First-principles data

According to HSE06 hybrid DFT, Bi4MgO9 [P2/c] has an E_f of -1.1 eV/atom.
According to r²SCAN+D4, Tm(OH)2Cl [Pnma] has an E_f of -2.4 eV/atom.
According to r2SCAN meta-GGA, NaLuF4 [P4/nbm] has an E_f of -3.9 eV/atom.
According to r2SCAN meta-GGA, NaLiZrWN4 [Pc] has an E_f of -1.0 eV/atom.
At the r2SCAN meta-GGA level, LiTlPbO4 [Imma] shows an E_f of -1.1 eV/atom.
At the HSE06 hybrid DFT level, K2ZnSiS4 [Fddd] shows an E_f of -1.1 eV/atom.
According to r²SCAN+U, LaTiAsO6 [P6_322] has an E_f of -2.8 eV/atom.
According to r²SCANh, HgB2Se2 [P-3m1] has an E_f of -0.2 eV/atom.
At the r2SCAN meta-GGA level, Cs4Al2O4(O2) [P-1] shows an E_f of -2.2 eV/atom.
According to r2SCAN meta-GGA, Tl2WO3(TeO3) [P2_13] has an E_f of -1.5 eV/atom.
At the r²SCAN+rVV10 level, MgBe2S3 [Cc] shows an E_f of -1.3 eV/atom.
At the r²SCAN+rVV10 level, Sb2Te [P-3m1] shows an E_f of 0.0 eV/atom.
At the HSE06+D3 level, AgMg2AlS4 [Pmn2_1] shows an E_f of -1.2 eV/atom.
According to r2SCAN meta-GGA, Sc2CSe [R-3m] has an E_f of -1.4 eV/atom.
At the r²SCAN+rVV10 level, TiSiSe3 [C2/m] shows an E_f of -0.9 eV/atom.
According to r2SCAN meta-GGA, ReB2-type WB2 [P6_3/mmc] has an E_f of -0.4 eV/atom.
According to r²SCAN+rVV10, Sc3Sb2Te [Immm] has an E_f of -1.2 eV/atom.
According to r²SCAN+rVV10, MoSb2O6 [P-1] has an E_f of -1.8 eV/atom.
According to r2SCAN meta-GGA, Ca3Mg2Al4Si4P2 [P-3m1] has an E_f of -0.6 eV/atom.
At the r2SCAN meta-GGA level, Ga4Si3O12 [I-42d] shows an E_f of -2.5 eV/atom.
According to HSE06 hybrid DFT, Hf3Zr4GeO16 [P1] has an E_f of -3.3 eV/atom.
According to vdW-DF-cx, HfNb2S9 [P2_1/m] (spin-unpolarized) has an E_f of -1.0 eV/atom.
According to r2SCAN meta-GGA, Gd2MgSiO6 [P2_1/c] has an E_f of -3.4 eV/atom.
At the r2SCAN meta-GGA level, ZnB4P4 [R3m] shows an E_f of -0.2 eV/atom.
At the r²SCAN+rVV10 level, CsLiBe2I3Br3 [P1] shows an E_f of -1.2 eV/atom.
According to r2SCAN meta-GGA, MgIrIn [P4_2/mnm] has an E_f of -0.4 eV/atom.
At the r2SCAN meta-GGA level, KGaO2 [Pbca] shows an E_f of -2.0 eV/atom.
At the r2SCAN meta-GGA level, YSi3 [I4/mmm] shows an E_f of -0.3 eV/atom.
According to r2SCAN meta-GGA, Sc5Zr2TiN8 [I4/mmm] has an E_f of -2.1 eV/atom.
According to HSE06+D3, AlTe [P6_3/mmc] has an E_f of -0.4 eV/atom.
At the HSE06 hybrid DFT level, CaHf2O5 [P2_1/c] (spin-unpolarized) shows an E_f of -3.4 eV/atom.
At the r²SCAN+rVV10 level, TlCu3Se2 [C2/m] shows an E_f of -0.2 eV/atom.